With HSE06 on r²SCAN geometries, we obtain for a Ga atom (neighbours O at 1.91, 1.92, 1.94, 2.04 and 2.10 Å; nearest metal Ga at 2.98 Å; 4.47 Å from the defect) at an O vacancy (charge +1; the missing O was bonded to 3 Ga; nearest metals Ga at 1.7 Å, Ga at 2.0 Å, Ga at 2.8 Å, Ga at 3.1 Å and Ga at 3.4 Å) in non-crystalline Ga₂O₃ (remark: a learned potential made the glass; it may ionize in a larger cell; this form is never the stable one in HSE06) a s-orbital spin population in the atom's PAW sphere of 0.024 electrons, a spin-up minus spin-down p occupancy of the atom's PAW sphere of 0.015 electrons and a d-projected spin population within the atomic PAW sphere of 0.002 electrons.
With HSE06 on r²SCAN geometries, we obtain for a Zn atom (neighbours O at 1.88, 1.94, 2.05 and 2.06 Å; nearest metal Zn at 2.91 Å; 4.56 Å from the defect) at an O vacancy (charge +1; the missing O was bonded to 1 In and 2 Ga; nearest metals Ga at 1.7 Å, In at 2.2 Å, Ga at 2.5 Å, Zn at 3.0 Å and Ga at 3.5 Å) in underdense amorphous InGaZnO₄ of density 5.53 g/cm³ (remark: a learned potential made the glass; it may ionize in a larger cell; this form is never the stable one in HSE06) a s-orbital spin population in the atom's PAW sphere of 0.005 electrons, a spin-up minus spin-down p occupancy of the atom's PAW sphere of 0.004 electrons and a d-projected spin population within the atomic PAW sphere of 0.000 electrons.
Calculations on a Zn atom (neighbours O at 1.89, 1.94 and 2.02 Å; nearest metal In at 3.04 Å; 1.84 Å from the defect) at an O vacancy (charge +1; the missing O was bonded to 2 In and 2 Zn; nearest metals Zn at 1.8 Å, In at 2.2 Å, In at 2.5 Å, Zn at 2.6 Å and Ga at 3.3 Å) in amorphous In-Ga-Zn oxide (In:Ga:Zn = 1:1:2) with HSE06 on r²SCAN geometries (remark: a learned potential made the glass; this form is never the stable one in HSE06) yield a s-orbital spin population in the atom's PAW sphere of 0.031 electrons, a spin-up minus spin-down p occupancy of the atom's PAW sphere of 0.035 electrons and a d-projected spin population within the atomic PAW sphere of 0.012 electrons.
Calculations on a Ga atom (neighbours O at 1.81, 1.85 and 1.85 Å; nearest metal In at 2.83 Å; 2.79 Å from the defect) with the most spin in its sphere at an O vacancy holding one H (charge 0; as H on metal; the missing O was bonded to 2 Ga and 1 Zn; nearest metals Ga at 1.7 Å, Zn at 2.0 Å, Ga at 2.8 Å, Ga at 3.3 Å and Ga at 3.3 Å) in amorphous 1:3:2 indium-gallium-zinc oxide with HSE06 on r²SCAN geometries (remark: a learned potential made the glass; it may ionize in a larger cell; this form is never the stable one in HSE06) yield a s-orbital spin population in the atom's PAW sphere of 0.101 electrons, a spin-up minus spin-down p occupancy of the atom's PAW sphere of 0.094 electrons and a d-projected spin population within the atomic PAW sphere of 0.011 electrons.
Calculations on a Ga atom (neighbours O at 1.78, 1.81 and 1.83 Å; nearest metal Zn at 3.01 Å; 1.86 Å from the defect) at an O vacancy (charge +1; the missing O was bonded to 3 Ga; nearest metals Ga at 1.6 Å, Ga at 1.9 Å, Ga at 2.2 Å, Zn at 3.4 Å and Ga at 3.5 Å) in a-Ga-Zn-O (cation ratio Ga:Zn = 2:1) with r²SCAN (remark: a learned potential made the glass; this form is never the stable one in HSE06) yield a s-orbital spin population in the atom's PAW sphere of 0.013 electrons, a spin-up minus spin-down p occupancy of the atom's PAW sphere of 0.034 electrons and a d-projected spin population within the atomic PAW sphere of 0.013 electrons.
Calculations on an O atom (neighbours Ga at 1.85 Å (which has 3 O), Zn at 2.04 Å (4 O), Ga at 2.09 Å (5 O), In at 2.21 Å (5 O); 2.8 Å from the defect) at an O vacancy (charge +1; the missing O was bonded to 1 In, 1 Ga and 2 Zn; nearest metals Ga at 1.7 Å, Zn at 2.3 Å, In at 2.4 Å, Zn at 2.5 Å and Zn at 3.3 Å) in amorphous In-Ga-Zn oxide (In:Ga:Zn = 4:1:1) with HSE06 on r²SCAN geometries (remark: a learned potential made the glass; it may ionize in a larger cell; this form is never the stable one in HSE06) yield a s-orbital spin population in the atom's PAW sphere of 0.005 electrons and a spin-up minus spin-down p occupancy of the atom's PAW sphere of 0.043 electrons.
With HSE06 on r²SCAN geometries, we obtain for an In atom (neighbours O at 2.10, 2.10, 2.10, 2.13 and 2.24 Å; nearest metal Zn at 3.10 Å; 4.71 Å from the defect) at an O vacancy (charge +1; the missing O was bonded to 2 In and 1 Ga; nearest metals Ga at 1.7 Å, In at 2.1 Å, In at 2.4 Å, Ga at 3.4 Å and Zn at 3.5 Å) in amorphous 3:1:2 indium-gallium-zinc oxide (remark: a learned potential made the glass; this form is never the stable one in HSE06) a s-orbital spin population in the atom's PAW sphere of 0.004 electrons, a spin-up minus spin-down p occupancy of the atom's PAW sphere of 0.004 electrons and a d-projected spin population within the atomic PAW sphere of 0.001 electrons.
With HSE06 on r²SCAN geometries, we obtain for an O atom (neighbours Ga at 2.04 Å (which has 5 O), In at 2.06 Å (6 O), In at 2.15 Å (6 O), In at 2.27 Å (5 O); 2.95 Å from the defect) at an O vacancy (charge +1; the missing O was bonded to 2 In and 2 Ga; nearest metals In at 2.1 Å, Ga at 2.3 Å, In at 2.3 Å, Ga at 2.4 Å and In at 3.0 Å) in amorphous 3:2:1 indium-gallium-zinc oxide (remark: a learned potential made the glass; it may ionize in a larger cell; this form is never the stable one in HSE06) a s-orbital spin population in the atom's PAW sphere of 0.007 electrons and a spin-up minus spin-down p occupancy of the atom's PAW sphere of 0.028 electrons.
Calculations on an In atom (neighbours O at 2.03, 2.08, 2.09 and 2.11 Å; nearest metal Zn at 2.98 Å; 2.65 Å from the defect) at interstitial H (charge 0; as H on metal; nearest metals Zn at 1.7 Å, Zn at 1.9 Å, In at 2.1 Å, In at 2.7 Å and Zn at 3.1 Å) in a-In-Zn-O (cation ratio In:Zn = 1:3) with LAK on r²SCAN geometries (remark: a learned potential made the glass; the structure isn't a minimum in HSE06; this form is never the stable one in HSE06) yield a s-orbital spin population in the atom's PAW sphere of -0.002 electrons, a spin-up minus spin-down p occupancy of the atom's PAW sphere of -0.003 electrons and a d-projected spin population within the atomic PAW sphere of 0.000 electrons.
With LAK on r²SCAN geometries, we obtain for an H atom (neighbours In at 1.79 Å (which has 5 O), Ga at 2.02 Å (5 O), Zn at 2.04 Å (4 O); nearest O at 2.37 and 2.41 Å) at an O vacancy holding one H (charge 0; as H on metal; the missing O was bonded to 1 In and 2 Ga; nearest metals In at 1.5 Å, Ga at 1.8 Å, Zn at 2.3 Å, Ga at 2.8 Å and Zn at 3.7 Å) in amorphous In-Ga-Zn oxide (In:Ga:Zn = 1:2:1) (remark: a learned potential made the glass; this form is never the stable one in HSE06) a s-orbital spin population in the atom's PAW sphere of 0.005 electrons.
With r²SCAN, we obtain for an In atom (neighbours O at 2.13, 2.15, 2.17, 2.23, 2.32 and 2.36 Å; nearest metal Zn at 3.15 Å; 5.19 Å from the defect) at an O vacancy holding one H (charge 0; as H on metal; the missing O was bonded to 1 In and 2 Zn; nearest metals In at 1.7 Å, Zn at 2.2 Å, Zn at 2.5 Å, Zn at 2.6 Å and Zn at 3.1 Å) in a-In-Zn-O (cation ratio In:Zn = 1:5) (remark: a learned potential made the glass; this form is never the stable one in HSE06) a s-orbital spin population in the atom's PAW sphere of -0.001 electrons, a spin-up minus spin-down p occupancy of the atom's PAW sphere of 0.000 electrons and a d-projected spin population within the atomic PAW sphere of 0.001 electrons.
With HSE06 on r²SCAN geometries, we obtain for an O atom (neighbours Ga at 1.80 Å (which has 4 O), Zn at 1.91 Å (4 O), Zn at 2.00 Å (4 O); 2.57 Å from the defect) at interstitial H (charge 0; as H on metal; nearest metals Zn at 1.7 Å, Zn at 1.7 Å, Ga at 2.5 Å, Zn at 2.9 Å and In at 3.4 Å) in amorphous 1:3:6 indium-gallium-zinc oxide (remark: a learned potential made the glass; the structure isn't a minimum in HSE06; this form is never the stable one in HSE06) a s-orbital spin population in the atom's PAW sphere of 0.002 electrons and a spin-up minus spin-down p occupancy of the atom's PAW sphere of 0.078 electrons.
Calculations on an In atom (neighbours O at 2.13, 2.14, 2.16, 2.24, 2.28 and 2.29 Å; nearest metal Zn at 3.02 Å; 4.77 Å from the defect) at interstitial H (charge 0; as H on metal; nearest metals Zn at 1.7 Å, Zn at 1.8 Å, Zn at 2.5 Å, Zn at 3.1 Å and In at 3.3 Å) in amorphous In-Zn oxide (In:Zn = 1:2) with LAK on r²SCAN geometries (remark: a learned potential made the glass; the structure isn't a minimum in HSE06; this form is never the stable one in HSE06) yield a s-orbital spin population in the atom's PAW sphere of -0.002 electrons, a spin-up minus spin-down p occupancy of the atom's PAW sphere of -0.001 electrons and a d-projected spin population within the atomic PAW sphere of 0.001 electrons.
With LAK on r²SCAN geometries, we obtain for a Ga atom (neighbours O at 1.80, 1.84 and 1.91 Å; nearest metal Ga at 2.77 Å; 1.78 Å from the defect) with the most spin in its sphere at an O vacancy (charge +1; the missing O was bonded to 3 Ga; nearest metals Ga at 1.7 Å, Ga at 1.8 Å, Ga at 2.3 Å, Ga at 2.7 Å and Ga at 3.4 Å) in amorphous In-Ga oxide (In:Ga = 1:5) (remark: a learned potential made the glass; the structure isn't a minimum in HSE06; this form is never the stable one in HSE06) a s-orbital spin population in the atom's PAW sphere of 0.072 electrons, a spin-up minus spin-down p occupancy of the atom's PAW sphere of 0.080 electrons and a d-projected spin population within the atomic PAW sphere of 0.006 electrons.
With r²SCAN, we obtain for an In atom (neighbours O at 1.99, 2.06, 2.10 and 2.24 Å; nearest metal Ga at 3.15 Å; 2.25 Å from the defect) at an O vacancy (charge +1; the missing O was bonded to 1 In, 1 Ga and 1 Zn; nearest metals Ga at 1.8 Å, In at 2.3 Å, Zn at 2.6 Å, Ga at 3.4 Å and Zn at 3.5 Å) in amorphous 2:1:1 indium-gallium-zinc oxide (remark: a learned potential made the glass; it may ionize in a larger cell; this form is never the stable one in HSE06) a s-orbital spin population in the atom's PAW sphere of 0.016 electrons, a spin-up minus spin-down p occupancy of the atom's PAW sphere of 0.014 electrons and a d-projected spin population within the atomic PAW sphere of 0.007 electrons.
Calculations on a Zn atom (neighbours O at 1.93, 1.96, 2.02 and 2.24 Å; nearest metal Ga at 2.89 Å; 4.42 Å from the defect) at an O vacancy holding one H (charge 0; as H on metal; the missing O was bonded to 3 Ga; nearest metals Ga at 1.9 Å, Ga at 1.9 Å, Ga at 2.0 Å, Ga at 3.6 Å and Zn at 3.7 Å) in amorphous Ga-Zn oxide (Ga:Zn = 5:1) with HSE06 on r²SCAN geometries (remark: a learned potential made the glass; this form is never the stable one in HSE06) yield a s-orbital spin population in the atom's PAW sphere of 0.003 electrons, a spin-up minus spin-down p occupancy of the atom's PAW sphere of 0.002 electrons and a d-projected spin population within the atomic PAW sphere of 0.002 electrons.
Calculations on an In atom (neighbours O at 2.12, 2.17, 2.20, 2.24, 2.26 and 2.34 Å; nearest metal Zn at 3.09 Å; 5.13 Å from the defect) at an O vacancy (charge +1; the missing O was bonded to 3 In; nearest metals In at 2.1 Å, In at 2.5 Å, In at 2.6 Å, In at 3.1 Å and In at 3.3 Å) in a-In-Zn-O (cation ratio In:Zn = 5:1) with HSE06 on r²SCAN geometries (remark: a learned potential made the glass; it may ionize in a larger cell; this form is never the stable one in HSE06) yield a s-orbital spin population in the atom's PAW sphere of 0.009 electrons, a spin-up minus spin-down p occupancy of the atom's PAW sphere of 0.003 electrons and a d-projected spin population within the atomic PAW sphere of 0.000 electrons.
Calculations on an O atom (neighbours Ga at 1.90 Å (which has 4 O), Ga at 1.96 Å (4 O), Zn at 1.99 Å (3 O), Zn at 2.19 Å (4 O); 2.9 Å from the defect) at an O vacancy holding one H (charge 0; as H on metal; the missing O was bonded to 1 Ga and 2 Zn; nearest metals Ga at 1.6 Å, Zn at 1.7 Å, Zn at 2.3 Å, Ga at 3.2 Å and Ga at 3.4 Å) in amorphous Ga-Zn oxide (Ga:Zn = 1:1) with r²SCAN (remark: a learned potential made the glass; this form is never the stable one in HSE06) yield a s-orbital spin population in the atom's PAW sphere of 0.004 electrons and a spin-up minus spin-down p occupancy of the atom's PAW sphere of 0.043 electrons.
Calculations on a Zn atom (neighbours O at 1.93, 1.97, 2.03 and 2.08 Å; H at 1.72 Å; nearest metal In at 3.02 Å; 1.72 Å from the defect) at interstitial H (charge 0; as H on metal; nearest metals Zn at 1.7 Å, In at 1.9 Å, In at 3.4 Å, In at 3.5 Å and Zn at 3.6 Å) in amorphous 3:1:1 indium-gallium-zinc oxide with LAK on r²SCAN geometries (remark: a learned potential made the glass; the structure isn't a minimum in HSE06; this form is never the stable one in HSE06) yield a s-orbital spin population in the atom's PAW sphere of -0.014 electrons, a spin-up minus spin-down p occupancy of the atom's PAW sphere of -0.012 electrons and a d-projected spin population within the atomic PAW sphere of 0.107 electrons.
With r²SCAN, we obtain for an O atom (neighbours Ga at 1.85 Å (which has 3 O), Zn at 2.13 Å (5 O), Zn at 2.14 Å (5 O), In at 2.26 Å (5 O); 2.87 Å from the defect) at an O vacancy (charge +1; the missing O was bonded to 2 In, 1 Ga and 1 Zn; nearest metals Ga at 1.8 Å, Zn at 1.9 Å, In at 2.7 Å, In at 2.7 Å and Zn at 3.3 Å) in amorphous In-Ga-Zn oxide (In:Ga:Zn = 2:1:2) (remark: a learned potential made the glass; this form is never the stable one in HSE06) a s-orbital spin population in the atom's PAW sphere of 0.004 electrons and a spin-up minus spin-down p occupancy of the atom's PAW sphere of 0.043 electrons.
With HSE06 on r²SCAN geometries, we obtain for an In atom (neighbours O at 2.09, 2.12, 2.13, 2.21 and 2.48 Å; nearest metal Zn at 3.19 Å; 2.52 Å from the defect) at interstitial H (charge 0; as H on metal; nearest metals Zn at 1.8 Å, Ga at 2.2 Å, In at 2.5 Å, Ga at 3.2 Å and Ga at 3.4 Å) in amorphous In-Ga-Zn oxide (In:Ga:Zn = 2:3:1) (remark: a learned potential made the glass; the structure isn't a minimum in HSE06; this form is never the stable one in HSE06) a s-orbital spin population in the atom's PAW sphere of -0.005 electrons, a spin-up minus spin-down p occupancy of the atom's PAW sphere of -0.005 electrons and a d-projected spin population within the atomic PAW sphere of 0.000 electrons.
With r²SCAN, we obtain for a Ga atom (neighbours O at 1.83, 1.86, 1.86 and 1.90 Å; nearest metal Ga at 3.00 Å; 2.71 Å from the defect) at interstitial H (charge 0; as H on metal; nearest metals Zn at 1.7 Å, Ga at 1.9 Å, Ga at 2.7 Å, Zn at 2.9 Å and Ga at 2.9 Å) in a-Ga-Zn-O (cation ratio Ga:Zn = 1:2) (remark: a learned potential made the glass; the structure isn't a minimum in HSE06; this form is never the stable one in HSE06) a s-orbital spin population in the atom's PAW sphere of -0.001 electrons, a spin-up minus spin-down p occupancy of the atom's PAW sphere of -0.002 electrons and a d-projected spin population within the atomic PAW sphere of 0.000 electrons.
With HSE06 on r²SCAN geometries, we obtain for a Zn atom (neighbours O at 1.88, 1.96, 2.09 and 2.15 Å; nearest metal Zn at 2.66 Å; 4.24 Å from the defect) at interstitial H (charge 0; as H on metal; nearest metals Zn at 1.7 Å, Zn at 1.8 Å, Zn at 2.4 Å, Zn at 2.7 Å and Zn at 3.4 Å) in a-Ga-Zn-O (cation ratio Ga:Zn = 1:5) (remark: a learned potential made the glass; the structure isn't a minimum in HSE06; this form is never the stable one in HSE06) a s-orbital spin population in the atom's PAW sphere of -0.001 electrons, a spin-up minus spin-down p occupancy of the atom's PAW sphere of 0.003 electrons and a d-projected spin population within the atomic PAW sphere of 0.005 electrons.
Calculations on an In atom (neighbours O at 2.04, 2.05, 2.09 and 2.24 Å; nearest metal Zn at 2.98 Å; 2.43 Å from the defect) at an O vacancy (charge +1; the missing O was bonded to 4 In; nearest metals In at 2.2 Å, In at 2.3 Å, In at 2.4 Å and In at 2.7 Å) in amorphous In-Ga-Zn oxide (In:Ga:Zn = 10:1:1) with LAK on r²SCAN geometries (remark: a learned potential made the glass; it may ionize in a larger cell; this form is never the stable one in HSE06) yield a s-orbital spin population in the atom's PAW sphere of 0.006 electrons, a spin-up minus spin-down p occupancy of the atom's PAW sphere of -0.002 electrons and a d-projected spin population within the atomic PAW sphere of 0.000 electrons.